Q: What does HSE06 ΔSCF on r2SCAN+rVV10 geometries give for a Cl atom (bonded to Mo, and to Zr of the surface; Cl-Mo 2.59 Å, Cl-surface Zr 2.68 Å) of intact adsorbed MoOCl4 on ZrO2(-111) (monoclinic, clean surface) (surface coverage 0.75 nm⁻²) (remark: its lab check passed, but had no case like this; partly dissociated, with a bond stretched by over 18%)?
A: The Cl 2p3/2 binding energy (referenced to the vacuum level of the adsorbate-free surface, calibrated to one measured line) is 203.63 eV.

Task: estimate the HSE06 ΔSCF on r2SCAN+rVV10 geometries result for a Cl atom (bonded to Hf, and to 2 La of the surface) of intact adsorbed HfCl4 on bare hexagonal La2O3(0001) surface (surface coverage 0.83 nm⁻²) (remark: its lab check passed, but had no case like this; a little less sure, as it converged slowly).
Answer: Cl 2p3/2 binding energy (referenced to the vacuum level of the adsorbate-free surface, calibrated to one measured line) 203.42 eV

Q: What does r2SCAN ΔSCF on r2SCAN+rVV10 geometries give for a Cl atom (in AlCl2; bonded to Al; one of 2 alike) of the adsorbed product of the step Si-H* + AlCl3 → Si-AlCl2* + HCl on Si0.5Ge0.5(100)-(2×1) with the dangling bond of every dimer atom saturated by one H (surface coverage 0.82 nm⁻²) (remark: its lab check passed, but had no case like this; one random arrangement of the alloy; the product may have lower forms)?
A: The Cl 2p3/2 binding energy (referenced to the vacuum level of the adsorbate-free surface, calibrated to one measured line) is 204.20 eV.

Task: estimate the HSE06 ΔSCF on r2SCAN+rVV10 geometries result for a Cl atom (bonded to Al of the surface) of the adsorbed product of the step BCl3 → BCl2* + Cl* on bare α-Al2O3(0001) (coverage 0.73 per nm²) (remark: its lab check passed, but had no case like this; the product may have lower forms).
Answer: Cl 2p3/2 binding energy (referenced to the vacuum level of the adsorbate-free surface, calibrated to one measured line) 203.18 eV

Q: What does RPBE ΔSCF on r2SCAN+rVV10 geometries give for a Cl atom (in AlCl2; bonded to Al) of the adsorbed product of the step AlCl3 → AlCl2* + Cl* on Co(0001) (clean surface) (surface coverage 1.19 nm⁻²) (remark: its lab check passed, but had no case like this; the product may have lower forms)?
A: The BE(Cl 2p3/2) relative to the Fermi edge with single-line experimental calibration is 198.94 eV.

Q: What does PBEsol ΔSCF on HSE06 geometries give for an added Cl atom (bonded to 1 Si at 2.06 Å; 1.4 Å into the amorphous SiO2 from the Si0.75Ge0.25/SiO2 interface at the channel's lower face) at a Si dangling bond (backed by two Ge and one O) with added Cl (charge 0; 0.5 Å into the amorphous SiO2 from the Si0.75Ge0.25/SiO2 interface at the channel's lower face) in a stack of HfO2/SiO2 on Si0.75Ge0.25(001) strained to Si (remark: atoms' shifts narrowly missed their lab check; one small model of the interface; the alloy is an ordered stand-in)?
A: The Cl 2p3/2 line position on the binding-energy scale (Si0.75Ge0.25 VBM at zero, calibrated to one measured line) is 199.36 eV.

Q: What does r2SCAN ΔSCF on r2SCAN+rVV10 geometries give for a Cl atom (bonded to Al; one of 3 alike) of intact adsorbed AlCl3 on α-cristobalite SiO2(101) with 4.9 Si-H sites per nm² (surface coverage 0.61 nm⁻²) (remark: its lab check passed, but had no case like this)?
A: The Cl 2p3/2 binding energy (referenced to the vacuum level of the adsorbate-free surface, calibrated to one measured line) is 204.41 eV.

Q: What does HSE06 ΔSCF on r2SCAN+rVV10 geometries give for a Cl atom (bonded to Sn; one of 2 alike) of intact adsorbed SnCl4 on hydroxylated monoclinic HfO2(-111), with 2.3 terminal OH and 2.3 bridging OH per nm² (coverage 0.76 per nm²) (remark: its lab check passed, but had no case like this; a bond of the surface opens)?
A: The Cl 2p3/2 binding energy (referenced to the vacuum level of the adsorbate-free surface, calibrated to one measured line) is 203.92 eV.

Task: estimate the HSE06 ΔSCF on r2SCAN+rVV10 geometries result for a Cl atom (bonded to Si; one of 5 alike) of intact adsorbed Si2Cl6 on β-Si3N4(0001) with 6.0 OH and 6.0 NH per nm² (coverage 0.67 per nm²) (remark: its lab check passed, but had no case like this; the surface is metastable, as it has a lower form; partly dissociated, with a bond stretched by over 18%; a bond of the surface opens).
Answer: Cl 2p3/2 binding energy (referenced to the vacuum level of the adsorbate-free surface, calibrated to one measured line) 205.26 eV

Q: What does r2SCAN ΔSCF on r2SCAN+rVV10 geometries give for a Cl atom (bonded to Si and Co of the surface) of reacted WOCl4 (split into Cl2OW (on Co and Si), Cl (on Si) and Cl (on Co and Si)) on bare CoSi2(111), ending in a Si-Co-Si trilayer (coverage 0.91 per nm²) (remark: its lab check passed, but had no case like this; other products may be lower)?
A: The BE(Cl 2p3/2) relative to the Fermi edge with single-line experimental calibration is 198.69 eV.

Q: What does PBEsol ΔSCF on r2SCAN+rVV10 geometries give for a Cl atom (bonded to Si, and to Mg of the surface; Cl-Si 2.11 Å, Cl-surface Mg 2.75 Å) of intact adsorbed SiHCl3 on bare MgO(100) (coverage 0.71 per nm²) (remark: its lab check passed, but had no case like this; a bond of the surface opens)?
A: The Cl 2p3/2 binding energy (referenced to the vacuum level of the adsorbate-free surface, calibrated to one measured line) is 204.20 eV.

Task: estimate the r2SCAN ΔSCF on r2SCAN+rVV10 geometries result for a Cl atom (in Cl3Si; bonded to Si; accepting 2 H bonds from N; one of 3 alike) of the adsorbed product of the step N-H* + SiCl4 → N-SiCl3* + HCl on TiN(111) with a complete NH monolayer at the would-be N positions (surface coverage 1.08 nm⁻²) (remark: its lab check passed, but had no case like this; an idealized termination; the product may have lower forms).
Answer: BE(Cl 2p3/2) relative to the Fermi edge with single-line experimental calibration 200.58 eV

Q: What does RPBE ΔSCF on r2SCAN+rVV10 geometries give for a Cl atom (bonded to Al of the surface) of the adsorbed product of the step TaCl5 → TaCl4* + Cl* on bare Al(111) (coverage 0.91 per nm²) (remark: its lab check passed, but had no case like this; the product may have lower forms)?
A: The BE(Cl 2p3/2) relative to the Fermi edge with single-line experimental calibration is 198.08 eV.

Q: What does PBEsol ΔSCF on r2SCAN+rVV10 geometries give for a Cl atom (in Cl5Si2; bonded to Si; one of 5 alike) of the adsorbed product of the step Ge-H* + Si2Cl6 → Ge-Si(SiCl3)Cl2* + HCl (SiCl3 = trichlorosilyl) on dimerized Ge(100) (2×1) with a monolayer of H, one on each dimer atom (surface coverage 0.78 nm⁻²) (remark: its lab check passed, but had no case like this; the product may have lower forms)?
A: The Cl 2p3/2 binding energy (referenced to the vacuum level of the adsorbate-free surface, calibrated to one measured line) is 204.80 eV.

Q: What does HSE06 ΔSCF on r2SCAN+rVV10 geometries give for a Cl atom (bonded to B; accepting 2 H bonds from O; one of 3 alike) of intact adsorbed BCl3 on AlN(0001), with OH on three in four of the top Al atoms and H2O on the rest (coverage 1.00 per nm²) (remark: its lab check passed, but had no case like this; the slab has an unscreened polarization field; the surface is metastable, as it has a lower form; the slab's own field lowers the top's lines by roughly 0.55 eV against the substrate's; a bond of the surface opens)?
A: The Cl 2p3/2 binding energy (referenced to the vacuum level of the adsorbate-free surface, calibrated to one measured line) is 203.83 eV.

Q: What does r2SCAN ΔSCF on r2SCAN+rVV10 geometries give for a Cl atom (in Cl2HOTi; bonded to Ti; one of 2 alike) of the adsorbed product of the step O-TiCl3* + H2O → O-TiCl2(OH)* + HCl (earlier: TiCl4 binds at O-H and loses Cl as HCl) on amorphous InGaZnO4 with 6.9 OH per nm² (coverage 0.86 per nm²) (remark: its lab check passed, but had no case like this; one small patch, and a learned potential made the glass; the surface is metastable, as it has a lower form; the product may have lower forms)?
A: The Cl 2p3/2 binding energy (referenced to the vacuum level of the adsorbate-free surface, calibrated to one measured line) is 203.45 eV.

Task: estimate the r2SCAN ΔSCF on r2SCAN+rVV10 geometries result for a Cl atom (in BCl2; bonded to B) of reacted BCl3 (split into BCl2 (on C and Si) and Cl (on Si)) on 4H-SiC slab with a bare (11-20) face (surface coverage 0.93 nm⁻²) (remark: its lab check passed, but had no case like this; other products may be lower; less sure, as electrons probably drifted into a level that the hole pulls down).
Answer: Cl 2p3/2 binding energy (referenced to the vacuum level of the adsorbate-free surface, calibrated to one measured line) 205.65 eV

Task: estimate the PBEsol ΔSCF on r2SCAN+rVV10 geometries result for a Cl atom (bonded to Al; Cl-Al 2.07 Å) of intact adsorbed AlCl3 on dimerized Si(100) (2×1) with a monolayer of F, one on each dimer atom (surface coverage 0.85 nm⁻²) (remark: its lab check passed, but had no case like this; at best metastable, as a reacted form is lower).
Answer: Cl 2p3/2 binding energy (referenced to the vacuum level of the adsorbate-free surface, calibrated to one measured line) 205.15 eV

Q: What does HSE06 ΔSCF on r2SCAN+rVV10 geometries give for a Cl atom (bonded to 2 Ga of the surface) of reacted Cl2 (split into Cl (on O) and Cl (on Ga)) on adsorbate-free β-Ga2O3(010) (surface coverage 0.73 nm⁻²) (remark: its lab check passed, but had no case like this; the surface is metastable, as it has a lower form; other products may be lower)?
A: The Cl 2p3/2 binding energy (referenced to the vacuum level of the adsorbate-free surface, calibrated to one measured line) is 205.55 eV.

Q: What does PBEsol ΔSCF on r2SCAN+rVV10 geometries give for a Cl atom (in Cl4W; bonded to W, and to Si of the surface) of reacted WCl5 (split into Cl4W (on Ni and Si) and Cl (on Si)) on NiSi(010) (clean surface, Pnma indexing, b = shortest axis) (surface coverage 0.89 nm⁻²) (remark: its lab check passed, but had no case like this; the thin slab distorts; the surface is metastable, as it has a lower form; other products may be lower)?
A: The BE(Cl 2p3/2) relative to the Fermi edge with single-line experimental calibration is 199.17 eV.

Q: What does PBEsol ΔSCF on r2SCAN+rVV10 geometries give for a Cl atom (bonded to W, and to 3 Mo of the surface) of intact adsorbed WCl5 on Mo(110), with half a layer of O in threefold hollows (2×1) (coverage 0.89 per nm²) (remark: its lab check passed, but had no case like this; partly dissociated, with a bond stretched by over 18%; at best metastable, as a reacted form is lower)?
A: The BE(Cl 2p3/2) relative to the Fermi edge with single-line experimental calibration is 199.24 eV.

Q: What does r2SCAN ΔSCF on r2SCAN+rVV10 geometries give for a Cl atom (bonded to W, and to Ir of the surface; Cl-W 2.82 Å, Cl-surface Ir 2.34 Å) of intact adsorbed WOCl4 on (2×2) phase of fcc-site O on Ir(111) at 1/4 ML coverage (surface coverage 0.98 nm⁻²) (remark: its lab check passed, but had no case like this; partly dissociated, with a bond stretched by over 18%; at best metastable, as a reacted form is lower; a bond of the surface opens)?
A: The BE(Cl 2p3/2) relative to the Fermi edge with single-line experimental calibration is 197.39 eV.

Q: What does r2SCAN ΔSCF on r2SCAN+rVV10 geometries give for a Cl atom (in Cl3W; bonded to W, and to Rh of the surface) of the adsorbed product of the step WCl4* → WCl3* + Cl* (earlier: WCl5 dissociates at its bond to Cl) on bare Rh(111) (coverage 1.01 per nm²) (remark: its lab check passed, but had no case like this; the product may have lower forms)?
A: The BE(Cl 2p3/2) relative to the Fermi edge with single-line experimental calibration is 198.81 eV.

Q: What does RPBE ΔSCF on r2SCAN+rVV10 geometries give for a Cl atom (bonded to 3 Ta of the surface) of reacted ClF3 (split into Cl (on Ta) and 3 × F (on Ta)) on bare Ta(110) (coverage 0.81 per nm²) (remark: its lab check passed, but had no case like this; other products may be lower)?
A: The BE(Cl 2p3/2) relative to the Fermi edge with single-line experimental calibration is 199.70 eV.

Task: estimate the PBEsol ΔSCF on r2SCAN+rVV10 geometries result for a Cl atom (bonded to 2 Zn of the surface; Cl-surface Zn 2.25 to 2.47 Å) of the adsorbed product of the step TiCl3* → TiCl2* + Cl* (earlier: TiCl4 dissociates at its bond to Cl) on clean wurtzite ZnO(10-10) (surface coverage 0.75 nm⁻²) (remark: its lab check passed, but had no case like this; the product may have lower forms).
Answer: Cl 2p3/2 binding energy (referenced to the vacuum level of the adsorbate-free surface, calibrated to one measured line) 204.51 eV

Task: estimate the r2SCAN ΔSCF on r2SCAN+rVV10 geometries result for a Cl atom (bonded to W, and to Al of the surface; Cl-W 2.47 Å, Cl-surface Al 2.34 Å; one of 2 alike) of intact adsorbed WCl6 on bare NiAl(110) (coverage 1.08 per nm²) (remark: its lab check passed, but had no case like this; partly dissociated, with a bond stretched by over 18%; may be in another magnetic state; at best metastable, as a reacted form is lower).
Answer: BE(Cl 2p3/2) relative to the Fermi edge with single-line experimental calibration 198.68 eV

Task: estimate the RPBE ΔSCF on r2SCAN+rVV10 geometries result for a Cl atom (bonded to 3 Pt of the surface; one of 2 alike) of reacted Cl2 (split into 2 × Cl (on Pt)) on Pt(111) (clean surface) (surface coverage 0.94 nm⁻²) (remark: other products may be lower).
Answer: BE(Cl 2p3/2) relative to the Fermi edge with single-line experimental calibration 198.47 eV

Q: What does PBEsol ΔSCF on r2SCAN+rVV10 geometries give for a surface Cl atom (bonded to Cl and Ti; 0.2 Å above the adsorbate-free surface's top heavy atom) beside reacted F2 (split into 2 × F (on Ti)) on chlorinated rutile TiO2(110), with 2.6 terminal Cl and 2.6 bridging Cl per nm² (surface coverage 0.87 nm⁻²) (remark: its lab check passed, but had no case like this; other products may be lower; less sure, as electrons probably drifted into a level that the hole pulls down)?
A: The Cl 2p3/2 binding energy (referenced to the vacuum level of the adsorbate-free surface, calibrated to one measured line) is 205.45 eV.

Task: estimate the HSE06 ΔSCF on r2SCAN+rVV10 geometries result for a Cl atom (in Cl2HSi; bonded to Si; Cl-Si 2.02 Å) of reacted SiHCl3 (split into Cl2HSi (on O) and Cl (on In)) on bare bixbyite In2O3(111) (coverage 0.56 per nm²) (remark: its lab check passed, but had no case like this; other products may be lower).
Answer: Cl 2p3/2 binding energy (referenced to the vacuum level of the adsorbate-free surface, calibrated to one measured line) 205.66 eV